First-principles data

TiWGeSi3 in P4mm
functional: BEEF-vdW
V/N: 14.3 Å³ per atom

rhombohedral O6 Sb2 Sn1 Sr1 in R3, rhombohedral
functional: GGA-PBEsol
V/N: 17.0 Å³ per atom